Simulation summary

hydrogen interstitial (H_i) in amorphous In-Ti oxide with In:Ti = 5:1, q = +1, hydroxyl, r(O–Ti) = 1.93 Å, r(O–In) = 2.19 Å, r(H···O) = 1.72 Å for the next-nearest O; r2SCAN (remark: a learned potential made the glass; this method's wavenumbers just missed their lab check); O-H stretching mode frequency (harmonic): 3296 cm-1; R_O-H: 0.984 Å; Bader charge of H: 0.64 e
indium gallium oxide (amorphous, 1 In per 1 Ga), O atom (bonded to 1 In and 3 Ga at 1.97 to 2.28 Å), no defects, quench #6; HSE06 on r2SCAN geometries (remark: such values missed their lab check; a learned potential made the glass); ¹⁷O quadrupole coupling constant (C_Q): 3.88 MHz
monoclinic zirconium dioxide (P21/c, No. 14), complex of an aluminum-for-zirconium substitution and a vacancy on the oxygen sublattice, charge 0, spin 1/2, on the O site with 3 Zr at a mean 2.09 Å, about C1 symmetry, nucleus: Zr with 6 O at 2.04 to 2.26 Å, with the most spin; PBEsol on HSE06 geometries (remark: hardly checked against measurements for such a metal; the orbital term is left out, and may be large; the isotropic part lacks core polarization); ⁹¹Zr dipolar hyperfine term T (A∥ = a_iso + 2T): -14.6 MHz
single In atom adsorbed at a close-packed step of Mo(110); PBEsol; E_step − E_terrace (adatom at the lower step edge): -0.757 eV
Pd2Al3 (P-3m1, No. 164), free-standing 0.63 nm thick (11-20) film, conduction along [0001] at 300 K, 3 atomic planes thick; RPBE on rescaled r2SCAN geometries (remark: not checked against measurements); ballistic conductance per unit width: 5.93 G₀/nm; area-specific ballistic conductance G_bal/A: 0.716 ×10¹⁵ S/m²; ballistic conductance per unit area relative to bulk: 1.57; conductivity normalised by its bulk value at the same constant τ: 1.32
adsorbate-free Rh(111) surface, ordered monolayer of the phosphonic acid C2H7O3P (R-PO(OH)2 → RPO3H* + ½ H2, R = ethyl), 1-molecule cell, 4.02 molecules/nm²; BEEF-vdW on rev-vdW-DF2 geometries (remark: this kind of calculation missed its lab check; such changes were mostly too negative); work function shift relative to the uncoated surface: -1.41 eV
IGZO (P2/m, No. 10), vacancy on the oxygen sublattice, Ga and Zn ordered in rows, charge +1, spin 1/2, on the O site with 3 In and 1 Zn at a mean 2.12 Å, about Cs symmetry, nucleus: Zn with 4 O at 1.92 to 2.15 Å, 3.78 Å from the atom with the most spin; r2SCAN on HSE06 geometries (remark: this charge is never the stable one; the isotropic part lacks core polarization); a_iso(⁶⁷Zn): 12.3 MHz; axial component (A∥ − A_iso)/2 of the ⁶⁷Zn hyperfine tensor: 2.28 MHz
zinc(II) selenide, titanium-for-zinc substitution, overall spin moment 0 μB when the defect charge is +2, 1 μB when it is +1; HISS (remark: such values missed their lab check); luminescence band width at 0 K for capture of an electron by the defect with charge +2: 0.26 eV
gaseous ScCl2(NiPr2), name: dichloro(diisopropylamido)scandium; binary-encounter-Bethe (BEB) theory on G0W0 levels//ωB97X-D3(BJ) (remark: not checked against measurements); total electron impact ionisation cross-section at 70 eV: 30.1 Å²; total electron impact ionisation cross-section at 100 eV: 29.1 Å²; total electron impact ionisation cross-section at 200 eV: 22.9 Å²; total electron impact ionisation cross-section at 500 eV: 13.3 Å²; total electron impact ionisation cross-section at 1000 eV: 8.02 Å²
amorphous In-Ga-Zn-O (In:Ga:Zn = 2:1:1), O atom (neighbours In at 2.10 Å (which has 6 O), Zn at 2.11 Å (4 O), In at 2.13 Å (6 O), In at 2.15 Å (5 O)), no defects, quench #7, broadening = 1 eV, energy calibrated to expt. ZnO peak; r2SCAN with half a core hole (remark: not checked against measurements; a learned potential made the glass); O K-edge σ_abs at peak 1 of 2: 0.91 Mb; cross section at the 2nd of 2 maxima in the O K-edge NEXAFS: 1.06 Mb
C dangling bond (three Si back bonds) near the interface of SiO2 with the polar faces of 4H-SiC, 0.8 Å into the 4H-SiC from interface 2, the C face, (000-1), of 4H-SiC against SiO2, total charge 0, reaction: C• + H2S → C-SH + H; r2SCAN (remark: one path at one site in one model; the bonds that change differ from those named; not checked against measurements); initial-state energy, EIS, with the lone neutral dangling bond and H2S in the gas phase as the energy zero: 0.28 eV; transition-state energy relative to the isolated neutral dangling bond and gas-phase H2S: 2.59 eV
m-hafnia, complex of a titanium-for-hafnium substitution and a vacancy on the oxygen sublattice, 3-fold Hf-coordinated O site, mean distance 2.08 Å, total magnetic moment 0 μB for q = +2 and 1 μB for q = +1; DD-r2SCAN (remark: such values missed their lab check); luminescence band width at 0 K for capture of an electron by the defect with charge +2: 0.58 eV
polar orthorhombic (Pca21) HfO2 with La on 6.25% of the cation sites and compensating vacancies on 1.56% of the O sites, (111) layer under equibiaxial strain of +1%, one Hf30La2O63 special quasi-random cell, domain-wall-free switching through Pbcm with oxygen displaced across the cation layers; r2SCAN+rVV10 (remark: this method missed its lab check; real films switch at far lower fields); ideal coercive field from the steepest point of the switching energy profile, forward: 18.8 MV/cm; homogeneous-switching coercive field from the path's steepest slope, backward: 17.6 MV/cm
rutile GeO2 (P42/mnm), Pt on Ge's site; DD-RSH-CAM; r_min(Pt–O), charge state q = +1: 1.90 Å; Pt off-site displacement, q = +1: 0.01 Å; r_min(Pt–O), charge state q = 0: 1.96 Å; Pt off-site displacement, q = 0: 0.01 Å
the aqueous cleavage of the Si-N bond of SiF3-N(CH3)2 (a cluster model of SiCN) by acid hydrolysis with H3O⁺, 3 further explicit waters, etchant at 1 mol/L, associative path; ωB97M-V/SMD//B3LYP-D4 (remark: this method missed its lab check); relative Gibbs energy of the pre-reactive complex (25 °C, separated reactants as zero): 39.6 kJ mol⁻¹; first transition-state free energy with respect to infinitely separated reactants (silicon–oxygen bond formation and hydrogen transfer, 25 °C): 46.7 kJ mol⁻¹; Gibbs energy of the addition intermediate at 25 °C measured from the isolated reactants: -36.4 kJ mol⁻¹; G(TS2) − G(separated reactants) for Si–N bond breaking with H transfer at 25 °C: 13.2 kJ mol⁻¹; ΔGPC relative to isolated reactants (T = 25 °C): -86.8 kJ mol⁻¹
a bilayer of GaSe-type GaInS2 (S-In-Ga-S from the bottom) on ZrS2 sliding from AbC AccA to AbC BaaB stacking, sites lettered from the bottom, anions in capitals, strained to a common lattice; r2SCAN+rVV10 (remark: not checked against measurements; the shear stress is rough); interlayer shear strength (τ_max) starting from AbC AccA stacking: 339 MPa
α-quartz SiO2 (P3221), S on O's site next to interstitial Na, charge 0, spin 1/2, about C1 symmetry, nucleus: Na with 5 O at 2.17 to 2.59 Å and 1 S at 2.69 Å, part of the defect, 2.85 Å from the atom with the most spin; r2SCAN on HSE06 geometries; ²³Na quadrupolar coupling constant CQ: -4.97 MHz; Voronoi atomic spin population ρ: 0.002 electrons
bare GaN(10-10), reaction NH3(g) → NH2* + H* (dissociative adsorption; NH2 goes to the B atom and H to the N atom) at two bonded surface atoms (bare B and bare N), cell cross-section 1.32 nm² parallel to the surface; r2SCAN+rVV10 (remark: this method missed its lab check on barriers; a higher saddle may lie on the way); transition-state energy relative to the separated reactants: 0.03 eV; reverse activation energy: 1.28 eV
amorphous In-Ga-Zn-O (In:Ga:Zn = 1:1:2), O atom (bonded to 1 In and 2 Zn; 2.90 Å from the defect) at an O vacancy (charge 0; the missing O was bonded to 2 Ga and 1 Zn; nearest metals Ga at 1.5 Å, Ga at 1.7 Å, Zn at 2.0 Å, Zn at 3.5 Å and Ga at 3.6 Å); HSE06 on r2SCAN geometries (remark: such values missed their lab check; a learned potential made the glass); ¹⁷O quadrupole coupling constant (C_Q): 3.77 MHz
a free-standing (010) film of 6 cation layers cut from polar orthorhombic (Pca21) HfO2, polar axis c, 2×1 cell, bare, doped with 2 Y for Hf and 1 O vacancy per 53 Å² cell, dopants in the outermost cation layer at the face with the higher vacuum level before doping; r2SCAN on r2SCAN+rVV10 geometries (remark: the same calculation in r2SCAN+rVV10 missed its lab check; includes the doped film's leaving its phase with the dopants in the middle); Y seg. energy vs. mid-slab position (favourable when negative): 0.310 eV per Y
boron nitride (F-43m, No. 216), complex of a silicon-for-boron substitution and a vacancy on the nitrogen sublattice, charge 0, spin 1, about C3v symmetry, nucleus: B with 3 N at 1.54 to 1.56 Å and 1 Si at 2.18 Å, 2.18 Å from the atom with the most spin, mean of 3 alike; HSE06 (remark: in a test radical the isotropic part was over 25% off the all-electron value); a_iso(¹¹B): 81.7 MHz; A_dip(¹¹B) (A∥ = A_iso + 2A_dip): 13.4 MHz
H/Si0.5Ge0.5(100)-(2×1) with two H per dimer, one on each atom, C atom (in CH3O; bonded to 3 H and O) of reacted HCHO (turned into CH3O (with H from the slab, on Si)), at a coverage of 0.82/nm²; r2SCAN ΔSCF on r2SCAN+rVV10 geometries (remark: not checked against measurements; one random arrangement of the alloy; other products may be lower); C 1s binding energy shift relative to C bonded to 2 H and O in gas-phase HCHO: -3.74 eV; initial-state C 1s CLS vs. C bonded to 2 H and O in gas-phase HCHO: -1.16 eV; final-state (screening) contribution to the C 1s core-level shift relative to C bonded to 2 H and O in gaseous HCHO: -2.58 eV
GaN(10-10) with a 1:1 F:Ga and 1:1 H:N top-layer termination, after HF adsorption of 4.1 nm⁻², simulation cell with a 0.99 nm² cross-section parallel to the surface; rev-vdW-DF2//r2SCAN+rVV10 (remark: a rebuilt layer, which a real surface needn't reach); ΔE_vac vs. the unmodified surface (referenced to the potential deep in the slab): 0.15 eV
the gas-phase ligand exchange HfCl4 + In(CH3)3 → Hf(CH3)Cl3 + In(CH3)2Cl; r2SCAN-D4//ωB97X-D3(BJ) (remark: not checked against measurements); singlet TS enthalpy at 298 K with respect to the isolated reactants (step 2 of 2): -23.0 kJ mol⁻¹